## BaZrFe4P4 in C2/m, (010) surface plane, d_slab = 7.7 Å
DFT-PBE results
remark: doubtful
specific surface energy: 1.20 J/m2

## rock-salt LiF, (110) surface plane, d_slab = 7.2 Å
LDA (VWN) results
remark: doubtful: it includes the strain energy of another functional's geometry
specific surface energy: 1.00 J/m2
measured: LiF (Fm-3m): surface energy 0.34 J/m² (single crystal, solid-vapour)

## In5P2AsSb2 in R3m, (11-20) surface plane, d_slab = 8.7 Å
MACE-MPA-0+D3(BJ) (machine-learned potential) results
specific surface energy: 0.58 J/m2

## ReCoP in Pnma, (010) surface plane, d_slab = 3.8 Å
MACE-MPA-0 (machine-learned potential) results
specific surface energy: 2.36 J/m2

## Cd2Hg3ZnTe6 in Cm, (010) surface, 20.2 Å film
DFT (LDA) results
specific surface energy: 0.28 J/m2

## theta-Al2O3, (001) surface plane, d_slab = 21.9 Å
rigid-ion Morse (force field) results
specific surface energy: 2.48 J/m2
measured: Al2O3 (phase not stated): mean surface energy 0.905 J/m² (polycrystal)

## wurtzite AlAs in P63mc, (10-10) surface, 13.9 Å film
LAK results
remark: doubtful: it includes the strain energy of another functional's geometry
specific surface energy: 0.79 J/m2

## zincospiroffite (Zn2Te3O8), (001) surface plane, d_slab = 5.8 Å
SCAN results
remark: doubtful: it includes the strain energy of another functional's geometry
specific surface energy: 0.43 J/m2

## Pb6SeS5 in C2/m, (010) surface, 19.2 Å film
PET-OMat-S (machine-learned potential) results
specific surface energy: 0.38 J/m2

## Pd3Cu in I4/mmm, (100) surface, 5.7 Å film
MEAM (force field) results
specific surface energy: 1.66 J/m2

## fcc Pt, (001) surface plane, d_slab = 9.9 Å
DFT-PBE results
specific surface energy: 1.84 J/m2
measured: Pt (Fm-3m): mean surface energy 2.28 J/m² (polycrystal)

## Mo3CrN4 in P-6m2, (11-20) surface plane, d_slab = 4.2 Å
DFT-PBE results
remark: doubtful
specific surface energy: 2.22 J/m2